Calculated properties

## CrInSe$_{3}$ [Cmc2$_{1}$, orthorhombic]
rev-vdW-DF2 results
average electron effective mass: 0.80 m_e

## ordered WS$_{1.5}$Te$_{0.5}$ [C2/m, monoclinic]
r²SCAN+D3(BJ) results
average electron effective mass: 0.56 m_e

## ordered Mg$_{0.5}$Hg$_{0.5}$Te [I$\bar{4}$2d, tetragonal]
DFT-r2SCAN results
average electron effective mass: 0.12 m_e

## Hf$_{2}$S$_{2}$Se$_{4}$Zr [C2/m, monoclinic], 2D form, 1 layer
r²SCAN+D3(BJ) results
remark: doubtful
average electron effective mass: 0.39 m_e

## Al$_{2}$GaPSb$_{2}$ [Imm2, orthorhombic]
MS-PBEl results
average electron effective mass: 0.19 m_e

## Po$_{2}$Rb$_{3}$Se$_{2}$Ta [Fmm2, orthorhombic]
DFT-r2SCAN results
average electron effective mass: 0.95 m_e

## CaS$_{2}$Se$_{2}$Sr [Pnc2, orthorhombic]
DFT-r2SCAN results
average electron effective mass: 0.48 m_e

## Cd3HgZnS5 [R3m]
PBEsol+D3 results
average electron effective mass: 0.09 m_e

## Br$_{3}$PbTl [Cmcm, orthorhombic]
DFT (LDA) results
average electron effective mass: 0.40 m_e

## Cd8Mg2SeSTe8 [P1, #1]
DFT-r2SCAN results
average electron effective mass: 0.12 m_e

## ordered In$_{0.4}$Al$_{0.6}$Sb [I$\bar{4}$m2, tetragonal]
DFT-PBEsol results
average electron effective mass: 0.05 m_e

## Ge2Sn2Se3Te [Amm2]
HISS results
remark: doubtful: the k-points may have missed a band edge, or a crossing of bands
average electron effective mass: 0.24 m_e

## AsBa$_{6}$Br$_{4}$Cl$_{2}$Sb [I4/mmm, tetragonal]
TM results
average electron effective mass: 0.39 m_e

## AlGa5Te6 [Cm]
r²SCAN+D3(BJ) results
remark: doubtful
average electron effective mass: 0.26 m_e

## As$_{3}$BiSe$_{6}$ [P2$_{1}$/m, monoclinic]
DFT-HSE06 results
average electron effective mass: 0.17 m_e

## In$_{2}$S$_{3}$Si [P$\bar{1}$, triclinic], 2D form, 2 layers
DFT (LDA) results
average electron effective mass: 0.85 m_e